Crystal	Case	Functional	Result
wurtzite BeO with 25% Zn on the cation sublattice	stress-free, one quasi-random Be36Zn12O48 cell, uniform polarization reversal through the layered hexagonal structure	DFT (PBEsol)	spontaneous polarization P_s (half the switched charge along c) 111.5 μC cm⁻²
wurtzite ZnS with 25% Mg on the cation sublattice	stress-free, one quasi-random Zn36Mg12S48 cell, uniform polarization reversal through the layered hexagonal structure	DFT-LDA	spontaneous polarization P_s (half the switched charge along c) 63.5 μC cm⁻²
wurtzite AlN with Y on 8.33% of the cation sites, with the dopants filling adjacent basal planes in turn	stress-free, Al44Y4N48 cell, uniform polarization reversal through the layered hexagonal structure	DFT-LDA	spontaneous polarization P_s (half the switched charge along c) 129.9 μC cm⁻²
wurtzite-type Al₀.₇₅Sc₀.₂₅N containing O at 6.25% of anion sites and charge-balancing cation vacancies at 2.08% of cation sites	(0001) film at -3% biaxial strain, one quasi-random Al35Sc12N45O3 cell, uniform polarization reversal through the layered hexagonal structure	r2SCAN+rVV10	spontaneous polarization P_s (half the switched charge along c) 129.1 μC cm⁻²; mean anion shift relative to the cation sublattice 1.232 Å; effective anion charge averaged over the switching path -2.84 e
wurtzite GaN with 33.3% Gd on the cation sublattice	(0001) film at +1% biaxial strain, one quasi-random Ga32Gd16N48 cell, uniform polarization reversal through the layered hexagonal structure	DFT (PBEsol)	spontaneous polarization P_s (half the switched charge along c) 102.3 μC cm⁻²